DFT results

| Crystal | Case | Method | Remark | Ta 4f7/2 core-level shift with respect to the substrate line [eV] |
|---|---|---|---|---|
| TaN(100) (cubic, clean, distorted) | surface Ta atom (bonded to H and 4 N, and to Si of the adsorbate; 0.5 Å below the adsorbate-free surface's top heavy atom; one of 2 alike) beside reacted SiH3 (split into SiH (on N and Ta) and 2 × H (on Ta)), surface coverage 0.65 nm⁻² | PBEsol ΔSCF on r2SCAN+rVV10 geometries | its lab check passed, but had no case like this; the thin slab distorts; the surface is metastable, as it has a lower form; the slab is probably too thin, so it may be 0.4 eV off; other products may be lower | -0.98 |